DFT results

At the HSE06 ΔSCF on r2SCAN geometries level, a Ga atom (with a share of the trapped electrons; neighbours O at 1.86, 1.88 and 2.18 Å; nearest metal Zn at 2.44 Å; 1.67 Å from the defect) at an O vacancy holding one H (charge -1; as H on metal; the missing O was bonded to 1 In, 1 Ga and 2 Zn; nearest metals Ga at 1.7 Å, Zn at 1.9 Å, In at 2.4 Å, Zn at 2.5 Å and Ga at 3.5 Å) in amorphous InGaZnO4 (cooled at 3 K/ps) (remark: not checked against measurements; a learned potential made the glass; it may ionize in a larger cell; metals trap two of the electrons, and in HSE06 such forms are almost never as stable as charge +1; without the cell's charged background, about 0.2 eV higher per unit of positive charge) shows a core-level Ga 2p binding-energy shift (relative to its element's mean in the defect-free film) of -0.98 eV.